Simulation summary

A sheet of CuInP2Se6 (+2% uniaxial strain along a shortest lattice vector) was studied in rVV10, where its VBM depth below vacuum equals 5.09 eV.
Within HSEsol, a sheet of IrBr3 is found to have a VBM depth below vacuum of 6.68 eV.
Within HSE06@PBE, a 2D sheet of Sb2SeTe2 (biaxial in-plane strain ε = +0.5%) (remark: doubtful: the step to a band edge, which was taken from another method's bands, may not hold here) is found to have a VBM depth below vacuum of 5.80 eV.
Within DFT (PBE), a 2D sheet of Hf3SSe5 (biaxial in-plane strain ε = +2.4%) is found to have a VBM depth below vacuum of 5.88 eV.
Within HSE06@PBE, a 2D sheet of germanium monoselenide (GeSe) is found to have a VBM depth below vacuum of 4.78 eV.
Within r2SCAN meta-GGA, a 2D sheet of SeSnTe (biaxial in-plane strain ε = +3.6%) (remark: doubtful) is found to have a VBM depth below vacuum of 5.76 eV.
Within DFT (PBEsol), a 2D sheet of S4SeTe3Zr4 (in the Sn4S4Te3Se lattice) (remark: doubtful) is found to have a VBM depth below vacuum of 4.89 eV.
Within DFT (PBEsol), a 2D sheet of S4SnZr (biaxial in-plane strain ε = +1%) is found to have a VBM depth below vacuum of 6.59 eV.
Within DFT (PBEsol), a 2D sheet of SSeZr (biaxial in-plane strain ε = +0.5%) (remark: doubtful) is found to have a VBM depth below vacuum of 5.85 eV.
A 2D sheet of Mo2S6W (biaxial in-plane strain ε = +3.6%) was studied in TPSS, where its VBM depth below vacuum equals 5.70 eV.
A 2D sheet of Sb4SeTe5 (biaxial in-plane strain ε = +0.5%) was studied in PBE0@PBE, where its VBM depth below vacuum equals 5.52 eV.
A 2D sheet of Mo3SSe5 (biaxial in-plane strain ε = -0.75%) was studied in HSE06 hybrid DFT (remark: doubtful), where its VBM depth below vacuum equals 5.89 eV.
Within DFT (PBEsol), a sheet of As2SeS2 is found to have a VBM depth below vacuum of 5.74 eV.
Within DFT (PBE), a 2D sheet of MgO2Sn (remark: doubtful) is found to have a VBM depth below vacuum of 3.78 eV.
A 2D sheet of Cl2I2MnPb (biaxial in-plane strain ε = +1.2%) was studied in revPBE, where its VBM depth below vacuum equals 5.78 eV.
Within PBE0@PBE, a 2D sheet of bismuth(III) sulfide (Bi2S3) (biaxial in-plane strain ε = +1%) is found to have a VBM depth below vacuum of 7.21 eV.
A 2D sheet of chromium(III) oxychloride (CrOCl) (biaxial in-plane strain ε = +1.6%) was studied in revPBE, where its VBM depth below vacuum equals 5.74 eV.
Within revPBE, a sheet of CoBr2 (+1.6% uniaxial strain along a shortest lattice vector) is found to have a VBM depth below vacuum of 5.71 eV.
A 2D sheet of GaInSe3 was studied in HSE06 hybrid DFT, where its VBM depth below vacuum equals 6.40 eV.
A 2D sheet of HfS7SeSn3 (in the TiSn3S7Se lattice) was studied in DFT (PBE), where its VBM depth below vacuum equals 6.44 eV.
A 2D sheet of AsBiS3 was studied in TPSS, where its VBM depth below vacuum equals 5.86 eV.
Within DFT-LDA, a 2D sheet of CdO3Sn2 (in the MgSn2O3 lattice) is found to have a VBM depth below vacuum of 4.95 eV.
A 2D sheet of lead monoxide (PbO) (+1.5% in-plane uniaxial strain perpendicular to the shortest lattice vector) was studied in DFT (PBEsol), where its VBM depth below vacuum equals 4.70 eV.
A 2D sheet of bismuth(III) telluride (Bi2Te3) was studied in DFT (PBE), where its VBM depth below vacuum equals 5.43 eV.